[r²SCAN] ordered BaHf0.75Ti0.25O3 (space group P4/mmm): bulk modulus = 172 GPa
[r²SCAN] Y2ReAl3 (space group R-3m): bulk modulus = 112 GPa
[r²SCAN] PrZrIr (space group P4/nmm): bulk modulus = 102 GPa
[r²SCAN] YSAG (yttrium scandium aluminum garnet): bulk modulus = 171 GPa
[r²SCAN+U] ScV2O6 (space group Cm): bulk modulus = 139 GPa
[r²SCAN] Sr2SbCl (space group I4_1/amd): bulk modulus = 28 GPa
[r²SCAN] TiGeO4 (space group P-42_1m): bulk modulus = 243 GPa
[r²SCAN] orthorhombic antiperovskite Sr3SiO: bulk modulus = 50 GPa
[r²SCAN] scheelite-type silver pertechnetate: bulk modulus = 50 GPa
[r²SCAN] KSc2F7 (space group Cmmm): bulk modulus = 82 GPa
[r²SCAN+U] LiNi3O4 (space group C2/m): bulk modulus = 179 GPa
[r²SCAN] Ta2BN (space group Cmcm): bulk modulus = 327 GPa